Simulation summary

V_O in amorphous In-Ga-Zn-O (In:Ga:Zn = 4:1:1 at. ratio), averaged over the O sites of 2 In + 2 Zn type by r2SCAN (remark: a learned potential made the glass; not checked against measurements) → energy referenced to the average over O sites, charge +2 -0.08 eV
amorphous In-Zn mixed oxide with a molar In-to-Zn ratio of 1:2, Zn atom (bonded to 4 O; 3.31 Å from the defect) at an O vacancy (charge 0; the missing O was bonded to 1 In and 3 Zn; nearest metals In at 1.9 Å, Zn at 2.0 Å, Zn at 2.5 Å, Zn at 2.6 Å and Zn at 3.3 Å) by r2SCAN (remark: such values missed their lab check; a learned potential made the glass; the structure isn't a minimum in HSE06; includes a lasting rearrangement of the glass) → electric quadrupole interaction constant C_Q(⁶⁷Zn) -16.4 MHz, EFG asymmetry parameter η 0.39
SiMeCl3 adsorbed on bare anatase TiO2(101), coverage 0.86 per nm², reacted: split into SiCH3Cl2 (on O and Ti) and Cl (on Ti), 1 Si-Cl bond opened by r2SCAN+rVV10 (remark: not checked against measurements; other products may be lower) → ΔE$_{ads}$, reactive, from the gas phase (exothermic < 0) -1.77 eV
gaseous GeH2(OH)2, name: dihydroxygermane by binary-encounter-Bethe (BEB) theory on Hartree-Fock orbitals with an ωB97M-V threshold (remark: not checked against measurements) → maximum total ionisation cross section by electron impact 7.09 Å², energy of the electron-impact ionisation cross-section maximum 84 eV
low-density non-crystalline InGaZnO$_4$ (mass density 4.75 g/cm³), O atom (bonded to 2 In and 1 Ga at 1.86 to 2.11 Å), defect-free, melt-quenched sample 3 by HSE06 on r2SCAN geometries (remark: such values missed their lab check; a learned potential made the glass) → nuclear quadrupole coupling constant C_Q of ¹⁷O 5.26 MHz
4H-silicon carbide (No. 186), ($\mathrm{C_{i}}$ + $\mathrm{C_{i}}$) complex, 4H polytype, charge 0, Cs symmetry, local vibrational mode: the 2nd highest of 7, shared by the defect's C and C by r2SCAN → KE(C)/KE(mode) for one of the defect's two C atoms 0.41, fraction of the mode's kinetic energy on the other of the two defect C atoms 0.41, modal kinetic energy fraction (one C at 1.42 Å from the defect C) 0.09, modal kinetic energy fraction (one C at 1.44 Å from the defect C) 0.03, fraction of the mode's kinetic energy on a Si atom 1.71 Å from the defect's C atom 0.03, fraction of the mode's kinetic energy on a Si atom 1.75 Å from the defect's C atom 0.02
antipolar orthorhombic (Pbca) HfO2 with La on 12.5% of the cation sites and compensating vacancies on 3.12% of the O sites, stress-free, one quasi-random Hf28La4O62 cell by PBEsol (remark: not checked against measurements) → pseudocubic lattice parameter, shortest axis 5.056 Å, intermediate-length cell edge in the pseudocubic setting 5.139 Å, longest pseudocubic lattice constant 5.270 Å
orthorhombic germanium selenide, $\mathrm{Ti_{Ge}}$ defect by DD-RSH-CAM (remark: unreliable, as a larger cell changes the relaxation energy greatly; this method missed its lab check on levels) → reorganization energy for electron capture by the q = +1 defect 0.18 eV, mean phonon energy ħω for electron capture at q = +1 22 meV
CH$_3$OH(a) → CH$_3$(a) + OH(a) at the Si-terminated Mo$_3$Si(110) surface by optB88-vdW//rev-vdW-DF2 (remark: not checked against measurements) → ΔE$_{rxn}$ (species adsorbed separately) -1.08 eV
the reaction Al(N(CH3)2)F2* → Al(N(CH3)2)F* + F* on Al/Rh-terminated RhAl(110) by rev-vdW-DF2 (remark: this method missed its lab check) → energy barrier for the surface reaction from the adsorbed initial state 0.78 eV, apparent activation energy relative to the gas-phase reactant -1.64 eV
CoSi (P213), free-standing 1.1 nm thick (100) film, 20 atomic layers, both faces Co/Si-terminated and cut 0.87 Å above the next Co/Si layer, with 5.2 O atoms/nm² adsorbed in an ordered layer on the top face, 300 K, current along the more conductive in-plane <100> axis, by projection on atomic spheres by r2SCAN (remark: magnetic here, unlike the bulk, perhaps spuriously) → fraction of the ballistic conductance carried by layer 6 from the top (Si) 0.4 %, fraction of the ballistic conductance carried by layer 7 from the top (Si) 0.4 %, fraction of the ballistic conductance carried by layer 8 from the top (Co) 8.1 %, fraction of the ballistic conductance carried by layer 9 from the top (Co) 7.8 %, fraction of the ballistic conductance carried by layer 10 from the top (Si) 0.5 %, fraction of the ballistic conductance carried by layer 11 from the top (Si) 0.6 %
amorphous 3:1:2 indium-gallium-zinc oxide, O atom (bonded to 2 In and 2 Zn; 2.73 Å from the defect) at an O vacancy holding one H (charge +1; as H on metal; the missing O was bonded to 4 In; nearest metals In at 2.0 Å, In at 2.3 Å, In at 2.4 Å, In at 2.4 Å and In at 3.4 Å) by r2SCAN (remark: such values missed their lab check; a learned potential made the glass; the structure isn't a minimum in HSE06; includes a lasting rearrangement of the glass) → nuclear quadrupole coupling constant C_Q of ¹⁷O -1.60 MHz, EFG asymmetry parameter η 0.63
amorphous In-Ga-Zn oxide (In:Ga:Zn = 2:2:1), O atom (bonded to 2 In and 1 Ga; to 2 In and 2 Ga without the defect; 3.89 Å from the defect) at interstitial H (charge +1; as a hydroxyl; nearest metals Zn at 2.4 Å, In at 2.6 Å, In at 2.7 Å, Zn at 2.8 Å and Ga at 2.9 Å) by HSE06 on r2SCAN geometries (remark: such values missed their lab check; a learned potential made the glass) → nuclear quadrupole coupling constant C_Q of ¹⁷O 3.78 MHz
the gas-phase reaction SbCl2(SH) → SbCl2 + SH by a collision-limit estimate on ωB97M(2)//PBE0-D3(BJ) (remark: not checked against measurements) → log₁₀ of the upper-bound high-pressure-limit rate coefficient in s⁻¹ at 200 °C -10.7, log₁₀ of the upper-bound high-pressure-limit rate coefficient in s⁻¹ at 300 °C -5.8, log₁₀ of the upper-bound high-pressure-limit rate coefficient in s⁻¹ at 400 °C -2.4
bare Ir(111), Cl atom (bonded to Al) of intact adsorbed AlCl3, coverage 0.98 per nm² by RPBE ΔSCF on r2SCAN+rVV10 geometries (remark: not checked against measurements) → Cl 2p3/2 XPS chemical shift referenced to Cl bonded to Al in the free AlCl$_3$ molecule after addition of the adsorbate-free surface's work function -2.77 eV
aluminum nitride, $\mathrm{Ag_{Al}}$ defect, q = -2, defect density 1×10²⁰ cm⁻³, without phonon-carrier scattering, orientational average by PBEsol (partly with r2SCAN force constants) + T-matrix and Boltzmann transport (remark: the same calculation in r2SCAN missed its lab check on dopants that give free carriers; the defect's scattering is probably a little low; from a small supercell, whose images affect the defect strongly) → relative reduction in κ$_{ph}$ (300 K) 66 %, added lattice thermal resistivity Δ(1/κ$_L$) at 300 K 6.1 m K/kW
a-Si$_3$N$_4$ with 4.3 NH$_2$/nm² and 4.3 NH/nm², reaction [C5HF6O2]* + Mo(CO)6 → [C5HF6O2]Mo(CO)5* + CO at a full inhibitor layer of hexafluoroacetylacetone (enol) (bound by Hhfac + NH2* → C5HO2F6* + NH3; 1.7 per nm²), 1.16 nm² supercell, gas pressure 10 Pa by transition-state theory on ωB97M-V//r2SCAN+rVV10 (remark: not checked against measurements; its edge-sharing tetrahedra may be unusually reactive; one patch of a glass that a learned potential made; the slab has a lower form; with estimated vibrations) → log10 of net reaction events per site per second at 150 °C, disregarding competing reactions -14.7, log10 of net reaction events per site per second at 250 °C, disregarding competing reactions -11.9, log10 of net reaction events per site per second at 350 °C, disregarding competing reactions -10.1
zinc oxide, ($\mathrm{V_{O}}$ + $\mathrm{Cu_{Zn}}$) complex, charge -1, atom: Zn with 3 O at 2.01 to 2.02 Å and 1 Cu at 2.52 Å, 1.7 Å from the defect by PBEsol ΔSCF on r2SCAN geometries (remark: such values missed their lab check, which had only other elements) → Zn 2p binding energy shift with respect to the pristine bulk -0.15 eV
amorphous Ga-Zn mixed oxide with a molar Ga-to-Zn ratio of 2:1, Ga atom (neighbours O at 1.84, 1.88, 1.90 and 1.92 Å; nearest metal Ga at 3.02 Å; 6.54 Å from the defect) at an O vacancy (charge +1; the missing O was bonded to 3 Ga; nearest metals Ga at 1.5 Å, Ga at 2.2 Å, Ga at 2.6 Å, Zn at 3.3 Å and Ga at 3.3 Å) by LAK on r2SCAN geometries (remark: a learned potential made the glass; this form is never the stable one in HSE06) → atomic s spin population ρ$_s$ in the PAW sphere 0.008 electrons, on-site p spin magnetisation within the PAW radius 0.007 electrons, d-orbital spin population in the atom's PAW sphere 0.001 electrons
amorphous 2:3:1 indium-gallium-zinc oxide, In atom (neighbours O at 2.04, 2.16, 2.24, 2.28 and 2.39 Å; nearest metal Zn at 3.24 Å; 3.01 Å from the defect) at interstitial H (charge +1; as a hydroxyl; nearest metals Ga at 2.6 Å, In at 2.6 Å, Ga at 2.7 Å, In at 2.8 Å and In at 3.0 Å) by r2SCAN (remark: not checked against measurements; a learned potential made the glass; without the cell's charged background, about 0.2 eV higher per unit of positive charge; with the core hole its sign may differ) → ΔE$_B$(In 1s, initial state) with respect to the pristine-film In average 0.76 eV, In 1s BE shift (initial state only, same atom, defective minus pristine) 0.35 eV
bare Mo(110), In atom (in C2H6In; bonded to 2 C, and to 4 Mo of the surface) of the adsorbed product of the step InMe3 → InMe2* + Me*, coverage 0.89 per nm² by r2SCAN ΔSCF on r2SCAN+rVV10 geometries (remark: its lab check passed, but had no case like this; its calibration, in a metal, may not carry over; the product may have lower forms) → BE(In 3d5/2) relative to the Fermi edge with single-line experimental calibration 443.75 eV
missing O atom near the interface of amorphous Al$_2$O$_3$ with amorphous In$_3$GaZn$_2$O$_8$, 3-coordinated site (all Al) in amorphous Al$_2$O$_3$, 1.4 Å away from interface 2 by r2SCAN (remark: one site in one model; a nearby site is lower; a lower state of another sort isn't counted; includes a wider rearrangement of the stack; not converged with the cell's size; a lower structure may be missing; the same calculation in HSE06 missed its lab check) → disproportionation energy U_eff for 2 D^q → D^(q+1) + D^(q−1), q = +1 -1.00 eV
bare monoclinic-phase ZrO$_2$ ($\bar{1}$11) substrate, C atom (bonded to 3 H and C) of intact adsorbed acetic acid, at a coverage of 0.75/nm² by HSE06 ΔSCF on r2SCAN+rVV10 geometries (remark: not checked against measurements; at best metastable, as a reacted form is lower) → C 1s binding energy shift relative to C bonded to 3 H and C in gas-phase AcOH -1.34 eV
hafnon (hafnium silicate), ($\mathrm{H_{i}}$ + $\mathrm{V_{O}}$) complex, lowest formation energy configuration for each q by r2SCAN (remark: not checked against measurements) → Ω$_{rel}$ for q = -3 with E$_F$ at the valence-band maximum 4.9 Å^3, relaxation volume in charge state -3 with the Fermi level at the conduction band minimum -7.0 Å^3, biaxial strain coefficient of the formation energy ((001) plane, tensile strain positive) in charge state -3, Fermi energy at the valence-band maximum -19 meV/%, strain derivative of the defect formation energy for uniaxial stress along [100] (tensile strain positive), charge state -3, E$_F$ at the VBM, minimum over defect orientations -45 meV/%, formation energy change per unit tensile strain under [100] uniaxial stress, highest value over orientations, q = -3, E$_F$ at the valence band maximum 28 meV/%
amorphous SiO$_2$ surface with an OH density of 4.1 nm⁻², reaction O-H* + ZrCl4 → O-ZrCl3* + HCl, 1.45 nm² supercell by rev-vdW-DF2//r2SCAN+rVV10 (remark: r2SCAN+rVV10 missed its lab check on barriers; one patch of a glass that a learned potential made; the slab has a lower form) → activation barrier from the adsorbed state 0.58 eV, E$_{TS}$ relative to the separated reactants -0.46 eV
gaseous MoMe6, name: hexamethylmolybdenum by binary-encounter-Bethe (BEB) theory on Hartree-Fock orbitals with an ωB97M-V threshold (remark: not checked against measurements; Hartree-Fock's electronic state may differ from DFT's) → electron-impact total ionization cross section (TICS) at 10 eV 0.224 Å², electron-impact total ionization cross section (TICS) at 12 eV 0.949 Å², electron-impact total ionization cross section (TICS) at 15 eV 3.08 Å², electron-impact total ionization cross section (TICS) at 20 eV 8.62 Å², electron-impact total ionization cross section (TICS) at 30 eV 16.2 Å², electron-impact total ionization cross section (TICS) at 50 eV 22.3 Å²
Cu(111) + adatom, reaction Cu* + 2 CH3COOH(g) → Cu(CH3COO)2(g) + H2(g) at the added Cu atom (originally bonded to 3 Cu), 1.37 nm² surface cell by r2SCAN+rVV10 (remark: not checked against measurements) → ΔE$_{overall}$ per atom removed 0.56 eV
gas-phase dissociation SnH3(OMe) → SnH2(OMe) + H by ωB97M-V//ωB97X-D3(BJ) (remark: not checked against measurements) → bond dissociation energy D_0 3.13 eV
isolated Cu⁰–Pb⁰ atom pair, head-on approach along the lowest potential curve found, at the stated c.m. energy by scalar-relativistic Hartree-Fock (remark: not checked against measurements; lacks spin-orbit coupling, which matters here) → r$_{min}$ at 1 eV 2.118 Å, r$_{min}$ at 3 eV 1.927 Å, r$_{min}$ at 10 eV 1.669 Å, r$_{min}$ at 30 eV 1.421 Å, r$_{min}$ at 100 eV 1.154 Å, r$_{min}$ at 300 eV 0.912 Å
bare (0001)-oriented ruthenium surface, surface Ru atom (bonded to H and 9 Ru, and to Se of the adsorbate; 0.1 Å above the adsorbate-free surface's top heavy atom; one of 2 alike) beside reacted H2Se (split into Se (on Ru) and 2 × H (on Ru)), at a coverage of 0.99/nm² by PBEsol ΔSCF on r2SCAN+rVV10 geometries (remark: its lab check passed, but had no case like this; other products may be lower) → BE(Ru 3d5/2) relative to the Fermi edge with single-line experimental calibration 279.77 eV, XPS chemical shift of Ru 3d5/2 from the substrate component -0.23 eV
polar orthorhombic (Pca21) HfO2 with Sn on 6.25% of the cation sites, (111) film at 0% biaxial strain, one quasi-random Hf30Sn2O64 cell by r2SCAN+rVV10 (remark: not checked against measurements) → cell length a 5.237 Å, b-axis lattice constant 5.013 Å, lattice constant c 5.043 Å
niobium disilicide (No. 180), unsupported (10$\bar{1}$0) film with a thickness of 0.37 nm, made, 5 atomic planes thick, silicon outermost on each side, initially 0.66 Å from the silicon plane beneath by r2SCAN (remark: this method missed its lab check on elements' work functions) → WF 4.56 eV